Simulation summary

amorphous SiO2 with 4.1 OH per 100 Å² of surface, reaction O-H* + HfCp2Cl2 → O-Hf(C5H5)2Cl* + HCl (HfCp2Cl2 = dichlorobis(cyclopentadienyl)hafnium) at a full inhibitor layer of (dimethylamino)trimethylsilane (bound by SiMe3(NMe2) + H* → SiC3H9* + C2H7N; 2.8 per nm²), less one molecule per cell,, 1.45 nm² periodic slab, gas held at 10 Pa
functional: transition-state theory on ωB97M-V//r²SCAN+rVV10
remark: not checked against measurements; one patch of a glass that a learned potential made; the slab has a lower form; with estimated vibrations
Arrhenius parameter E_a for the rate constant from the adsorbed state at 250 °C: 1.43 eV
log10 of the first-order rate constant for reaction of the adsorbed species, in s⁻¹, at 250 °C: -2.1
log10 of the backward rate constant (s⁻¹) at 250 °C: 11.6
Arrhenius activation energy for desorption of the gaseous product at 250 °C: 0.32 eV
log10 of the rate coefficient for desorption of the gaseous product in s⁻¹ at 250 °C: 12.5
log10 of the reaction probability at 250 °C: -11.3

a-SiBCN containing 8 at.% H (Si28B24N54C8H10 cell), reaction B-N + H2 → B-H + H-N of one molecule with one B-N bond, at one representative 1.46 Å bond, attacked B coordinated to 2 N and 1 C, leaving N coordinated to 2 B and 1 Si at 113° and 137° to that bond
functional: r²SCAN on r²SCAN+rVV10 geometries
remark: the same calculation in r2SCAN+rVV10 missed its lab check on reaction energies; the glass is a bond-switching model; this glass's gap and easiest reactions may be those of defects
reaction energy ΔE referenced to the isolated molecule and the bare glass, negative if favorable: -0.22 eV

C [Fd-3m], substitutional B (BC), net charge -1 per defect, number density 1 x 10^20/cm^3, scattering by free charge carriers excluded
functional: HSE06 (partly with r²SCAN force constants) + T-matrix and Boltzmann transport
remark: the same calculation in r2SCAN missed its lab check on dopants that give free carriers
mean phonon-defect scattering rate τ⁻¹ at 4 THz from the force-constant perturbation V_K alone: 0.0057 ns⁻¹
mean phonon-defect scattering rate τ⁻¹ at 6 THz from the force-constant perturbation V_K alone: 0.029 ns⁻¹
mean phonon-defect scattering rate τ⁻¹ at 8 THz from the force-constant perturbation V_K alone: 0.097 ns⁻¹
mean phonon-defect scattering rate τ⁻¹ at 12 THz from the force-constant perturbation V_K alone: 0.60 ns⁻¹
mean phonon-defect scattering rate τ⁻¹ at 16 THz from the force-constant perturbation V_K alone: 4.5 ns⁻¹
mean phonon-defect scattering rate τ⁻¹ at 24 THz from the force-constant perturbation V_K alone: 14 ns⁻¹

Al1 Rh1 [Pm-3m], Cl bound to the Rh vacancy
functional: r²SCAN+rVV10 on rescaled r²SCAN geometries
remark: not checked against measurements; the small cell strains the interstitial, raising its energy
base-10 logarithm of the number of vacancies per host atom needed to bind half of the chlorine atoms at 100 °C: -61.9
base-10 logarithm of the number of vacancies per host atom needed to bind half of the chlorine atoms at 400 °C: -34.8
base-10 logarithm of the number of vacancies per host atom needed to bind half of the chlorine atoms at 800 °C: -22.2

amorphous TiO2 with 4.1 OH per nm², carrying the product of O-H* + MoOF4 → O-MoOF3* + HF, reaction MoOF3* + H2 → MoHF3(OH)*, 1.46 nm² cell, gas at 10 Pa
functional: transition-state theory on HSE06-D3(BJ)//r²SCAN+rVV10
remark: not checked against measurements; one patch of a glass that a learned potential made; the product can fall back, so it assumes a further step that takes 1 s; the reference surface relaxed to a lower form; with estimated vibrations
log10(r_net / s⁻¹) per site at 150 °C, competing reactions neglected: -22.4
log10(r_net / s⁻¹) per site at 250 °C, competing reactions neglected: -20.4
log10(r_net / s⁻¹) per site at 350 °C, competing reactions neglected: -19.0
log10(r_net / s⁻¹) per site at 450 °C, competing reactions neglected: -18.0

planar-constrained hexagonal h-AlN with 16.7% of the cations replaced by La, film constrained in plane to the (0001) net of the wurtzite phase, equibiaxial strain -1%, alloy modeled by one Al40La8N48 SQS
functional: PBEsol
remark: not checked against measurements
energy relative to the wurtzite film: 443.3 meV per formula unit

amorphous-phase InGaZnO4, In atom (with a share of the trapped electrons; neighbours O at 2.19, 2.21, 2.27 and 2.40 Å; nearest metal Zn at 3.09 Å; 2.66 Å from the defect) at interstitial H (charge -1; as a hydroxyl; nearest metals Ga at 2.3 Å, Ga at 2.4 Å, Zn at 2.4 Å, In at 2.6 Å and Zn at 2.7 Å)
functional: r²SCAN ΔSCF
remark: not checked against measurements; a learned potential made the glass; it may ionize in a larger cell; metals trap two of the electrons, and in HSE06 such forms are almost never as stable as charge +1; includes a lasting rearrangement of the glass; without the cell's charged background, about 0.2 eV higher per unit of positive charge
In 3d XPS binding energy shift vs. the mean over In atoms in the defect-free film: -0.70 eV

gaseous W(CO)4(NH3), name: amminetetracarbonyltungsten
functional: ωB97X-D3(BJ)
ZPE: 1.950 eV

a free-standing (001) film of 6 cation layers cut from polar orthorhombic (Pca21) ZrO2, polar axis c, with 3 H2O taken up on each face per 27 Å² cell, faces named by its polarization as cut
functional: PBEsol on r²SCAN+rVV10 geometries
remark: not checked against measurements
bulk energy of the parent phase with respect to monoclinic P21/c bulk: 52.3 meV per cation

Hf0.5Zr0.5O2 (polar orthorhombic, No. 29) doped with Gd on 3.12% of cation sites and F on 1.56% of anion sites, at zero stress, single quasirandom Zr16Hf15GdO63F supercell without domain walls, tensor axes: 1 long axis, 3 along P (P = 0 in fluorite)
functional: LDA
remark: not checked against measurements
elastic constant C44: 89 GPa
elastic constant C55: 94 GPa
elastic constant C66: 132 GPa

wurtzite AlN with In on 8.33% of the cation sites, with the dopants confined to every second basal plane, stress-free, Al44In4N48 cell, single domain
functional: HSE06
remark: the same calculation in r2SCAN+rVV10 missed its lab check
piezo coefficient d33: 5.1 pm/V
piezo coefficient d31: -2.2 pm/V
piezo coefficient d15: -3.0 pm/V
effective piezoelectric coefficient d33,f of a clamped film along c: 3.85 pm/V

Y-substituted wurtzite Al0.83Sc0.17N (8.33% cation-site substitution), σ = 0, Al36Sc8Y4N48 SQS (one configuration), lowest path found for P reversal of 48 f.u., no constraint on the path
functional: r²SCAN+rVV10
volume per cation site (TS): 23.30 Å³
c/a ratio at the saddle point: 1.556
computed band-gap energy (at the transition state): 3.33 eV

interstitial O in a non-crystalline In-Ga-Zn mixed oxide (In:Ga:Zn = 5:1:6 by moles of metal), at a site where it rests at charge 0 as a peroxide ion, with O bonded to Ga at 1.88 Å, In at 2.37 Å, and O bonded to Zn at 2.01 Å, Zn at 2.12 Å, In at 2.36 Å, Fermi level at the conduction band minimum, against ½O2
functional: DD-PBE0
remark: a learned potential made the glass; not checked against measurements, and a related check on crystals missed; one site in one model
formation energy of the defect in the 0 charge state: 1.40 eV

diamond cubic Si [Fd-3m], S on Si's site next to interstitial Cl, charge +1, Cs symmetry, local vibrational mode: the only one, mainly a stretch of Si-Cl
functional: RPBE at r²SCAN's lattice
harmonic vibrational frequency (64-site supercell, single k-point): 531 cm-1

180° domain wall on the (31-40) plane in wurtzite CuI, stepped IDB* (a kink each 3½ cells), propagating through movement of those kinks, under +3% c-plane biaxial strain
functional: PBEsol
remark: not checked against measurements
domain wall energy: 44.5 mJ/m²
barrier to domain-wall propagation by one step, whole wall moving together: 30.1 mJ/m²
change in polarization across the domain wall: 50.2 μC/cm2

an adlayer of AlF on Ru(0001), 1.02 nm² cell
functional: r²SCAN+rVV10//rev-vdW-DF2
remark: not checked against measurements; lies above a mixture of thinner and denser layers in rev-vdW-DF2
E_ads per adsorbate at 3.9 nm⁻² (average, negative = bound): -3.83 eV
E_ads per adsorbate at 5.9 nm⁻² (average, negative = bound): -3.77 eV
E_ads per adsorbate at 9.8 nm⁻² (average, negative = bound): -3.85 eV